Calculated properties

AlMg₂B₂ (space group R3̄m, no. 166) / r2SCAN / formation enthalpy -0.08 eV per atom
NiLiS₂ (space group I4̄2d, no. 122) / r2SCAN linear response, mean field / molecular-field Néel point from a linear-response calculation 727 K
CaKI₃ (space group Cmcm, no. 63) / HSE06 / calculated E_gap 4.62 eV
BaAgN (space group P4₂/mmc, no. 131) / HSE06 / calculated direct gap E_g^dir 0.25 eV / mass density 6.44 g/cm³
NbO (space group Pm-3m), species: O2 / r2SCAN / energy liberated on incorporation of O₂ 8.12 eV per molecule / gravimetric O₂ uptake in the first step 7.3 %
Sn₃MgYb₃Li₂ (space group P6̄m2, no. 187) / r2SCAN / calculated E_gap 0.00 eV
TiCoLa₂O₆ (space group C2/m, no. 12) / r2SCAN+U / mass density 6.49 g/cm³ / decomposition energy ΔE_d (compound minus competing phases) 8 meV/atom
Ni₃LiH₅ (space group Cmcm, no. 63) / r2SCAN / volume per atom 6.4 Å3/atom